Calculated properties

Formula, Space group, Theory, Result
MgHgIn, I4mm, r2SCAN, formation energy -0.10 eV/atom
tetragonal Ca1 O1 Tl3, "P4/mmm, no. 123", r2SCAN+rVV10, density 9.66 g/cm³; energy above competing phases 83 meV/atom; cohesive energy 3.65 eV/atom; states at Fermi level 0.31 per eV per atom
monoclinic C1 Hg2 N1 S1, "Cm, no. 8", r2SCAN, electronic permittivity 9.00
cubic Li1 Sn1, "P2₁3, no. 198", r2SCAN, density 4.94 g/cm³; cohesive energy 2.65 eV/atom; states at Fermi level 0.365 per eV per atom
tetragonal B2 C1 Ru2 U1, "I4/mmm, no. 139", r2SCAN, formation energy -0.30 eV/atom
cubic Bi1 Cd1 Na1, "F4̄3m, no. 216", "PBEsol, Reuss's bound at 300 K", Reuss bulk modulus at 300 K by PBEsol 31 GPa
As8O11, P1, r2SCAN, calculated least direct gap 2.19 eV
trigonal C2 K2 Pt1, "P3̄m1, no. 164", r2SCAN, density 4.16 g/cm³; energy above competing phases -56 meV/atom; cohesive energy 4.70 eV/atom